PBEsol ΔSCF on r2SCAN+rVV10 geometries gives a surface W atom (bonded to 10 W, and to Al of the adsorbate; level with the adsorbate-free surface's top heavy atom; one of 2 alike) beside reacted AlMe2(OiPr) (split into C4H10AlO (on W) and CH3 (on W)) on pristine W(110) (0.88 nm⁻² coverage) (remark: its lab check passed, but had no case like this; other products may be lower) a W 4f7/2 core-level binding energy (CLBE, Fermi-level reference, aligned to one measured peak) of 31.00 eV and a ΔEB(W 4f7/2) relative to the substrate line of -0.39 eV.